First-principles data

1. C12H28O4P2Se4 [P-1, no. 2]: r²SCAN+rVV10 computed band gap 2.57 eV
2. Eu2GdSbO6 [I4/m]: DFT (r2SCAN) nearest neighbours (Sb–O) 1.98 Å, nearest neighbours (Gd–O) 2.23 Å, nearest neighbours (Eu–O) 2.60 Å
3. Cu2P4Zr9 [P4/mbm, no. 127]: DFT (r2SCAN) permittivity at 633 nm (ε1) 2.3, permittivity at 633 nm (ε2) 19
4. magnesium dihydride [Pnma, no. 62]: hybrid DFT (HSE06) computed band gap 2.78 eV
5. CrFeRh [I4mm, no. 107]: DFT (r2SCAN) interband ε2 (0.5 eV) 26, interband ε2 (0.75 eV) 38, interband ε2 (1 eV) 53, interband ε2 (1.25 eV) 41, interband ε2 (1.5 eV) 44, interband ε2 (2 eV) 37
6. MgMn2(PO4)2 [P1]: hybrid DFT (HSE06) computed least direct gap 4.94 eV
7. As2BiSe3Y6 [C2/m, no. 12]: r²SCAN+rVV10 states at Fermi level with spin-orbit coupling 0.34 per eV per atom
8. F7PaPb [P2_1/m, no. 11]: DFT (r2SCAN) electron density of states mass 22 m_e, effective density of conduction states at 300 K 2.6e+21 per cm³, distance to the next conduction band 0.00 eV, hole mass 1.2 m_e, hole density of states mass 1.3 m_e, effective density of valence states at 300 K 3.6e+19 per cm³